Crystal	Symmetry	Method	ε(0)	measured
BiTaO4	Pnna	r2SCAN	58	BiTaO4 (phase not stated): static permittivity 43.5 (ceramic, at microwave frequency)
pyrite-type CdSe<sub>2</sub>	Pa-3, #205	r²SCAN+rVV10	16	-